{"compound": "KNiPaO4", "space_group": "Imma, #74", "method": "r2SCAN+U", "electron effective mass m* [m_0]": 21.00}
{"compound": "Ba2MgCl6", "space_group": "P21/c, #14", "method": "r2SCAN+rVV10", "electron effective mass m* [m_0]": 1.90}
{"compound": "CoMn3(PO4)4", "space_group": "Pm", "method": "r2SCAN+U", "electron effective mass m* [m_0]": 4.40}
{"compound": "Li3Hg2SbO6", "space_group": "C2/m", "method": "DFT-r2SCAN", "electron effective mass m* [m_0]": 0.34}